[r²SCAN] C1 Si6 Sn1 (#8): formation energy = 0.3 eV/atom
[vdW-DF3-opt2] Cl4 I2 Rb2 Te1 (#87) (remark: doubtful: it includes the strain energy of another functional's geometry): formation energy = -1.3 eV/atom
[HSE06] Ag2 S2 Se1 Si1 Te1 Zn1 (#8): formation energy = -0.4 eV/atom
[LAK] Ca1 Cu2 Ga1 Si1 (#107): formation energy = -0.3 eV/atom
[PBEsol] Au4 Ba1 Pd2 (#139): formation energy = -0.4 eV/atom
[HSE06] Mg5 Se1 Zn1 (#123): formation energy = -0.2 eV/atom
[PET-MAD-S 1.6 (machine-learned potential)] Ir5 Pt1 (#65): formation energy = 0.0 eV/atom
[HSE06] Ba3GeO5 (P-43m): formation energy = -2.5 eV/atom
[PBEsol] Ba2HfS2Se2 (I4/mmm): formation energy = -1.9 eV/atom
[PBEsol] Rb2NbSeCl5 (I4mm): formation energy = -1.6 eV/atom
[PET-OMAD-S (machine-learned potential)] Ag1 Cu2 (#164): formation energy = 0.1 eV/atom
[AM05] Ge1 La1 Ru2 Si1 (#107): formation energy = -0.8 eV/atom
[LDA] Hg3 Pb1 Se2 Te2 (#8): formation energy = -0.2 eV/atom
[LDA] Fe1 N1 Ni2 Zn1 (#123) (remark: doubtful: it includes the strain energy of another functional's geometry): formation energy = -0.3 eV/atom
[PBEsol] C1 Mo3 N1 Ta1 (#44): formation energy = -0.4 eV/atom
[r2SCAN+rVV10] As1 Be1 Cs1 (#129): formation energy = -0.4 eV/atom
[vdW-DF3-opt2] AlB2N2P (P3m1): formation energy = -0.6 eV/atom
[r²SCAN] Be1 Cd2 Mg1 S2 Se2 (#6): formation energy = -1.0 eV/atom
[PBEsol] CuIn3N2S2 (P-4m2): formation energy = -0.2 eV/atom
[LDA] Al1 Ga1 N4 Sc2 (#82) (remark: doubtful: it includes the strain energy of another functional's geometry): formation energy = -1.5 eV/atom
[SevenNet-l3i5 (machine-learned potential)] Ga3 Mo1 Nb1 Ti3 (#99) (remark: doubtful: it relaxed to a cell whose proportions differ from the given one's by over 8%): formation energy = -0.3 eV/atom
[optB88-vdW] Be1 Mg4 Se5 (#82) (remark: doubtful: it includes the strain energy of another functional's geometry): formation energy = -1.2 eV/atom
[LDA] C1 N1 Ru2 Ti2 (#6): formation energy = -0.7 eV/atom
[MACE-MPA-0 (machine-learned potential)] Ir1 Mn1 (#65) (remark: not the ground state): formation energy = -0.2 eV/atom
[LDA] In1 Te1 Zr1 (#129) (remark: doubtful: it includes the strain energy of another functional's geometry): formation energy = -0.3 eV/atom
[rMS-RPBEl] Ni1 Si1 Zr1 (#129): formation energy = -0.9 eV/atom
[PBEsol] VNiAs (P-62m): formation energy = -0.5 eV/atom
[PET-OMat-S (machine-learned potential)] Cr2ZnB (P63/mmc): formation energy = 0.1 eV/atom
[r²SCAN] Ag1 Cd1 Cu1 S2 Sn1 Te2 (#5): formation energy = -0.4 eV/atom
[RPA@r2SCAN] Al1 Ga2 N4 Y1 (#25): formation energy = -1.0 eV/atom
[r2SCAN+rVV10] Mn1 Te2 (#164): formation energy = -0.4 eV/atom; vs experimental value: Mn1 Te2 (Pa-3): formation enthalpy -30 kcal/mol (298 K)
[PBEsol] VMoSi3Ge (Cm): formation energy = -0.5 eV/atom